Sr3Al3Ge2TaO14 (P321) by r²SCAN-L (remark: doubtful) → hole eff. mass (directional harmonic avg.) 3.111 m0